Simulation summary

At the MS-PBEl level, tetragonal Ba<sub>2</sub>LiAg<sub>3</sub>Sn<sub>4</sub> (P-4m2) shows a formation energy of -0.5 eV per atom.

According to r2SCAN meta-GGA, monoclinic TiPdPt<sub>6</sub> (C2/m) has a formation energy of -0.5 eV per atom.

At the SOGGA level, C10H10F6IN2P (C2/m) (remark: doubtful: it includes the strain energy of another functional's geometry) shows a formation energy of -0.7 eV per atom.

According to r2SCAN meta-GGA, tetragonal FeCu<sub>2</sub>Zn (P4/mmm) (remark: doubtful: it includes the strain energy of another functional's geometry) has a formation energy of 0.2 eV per atom.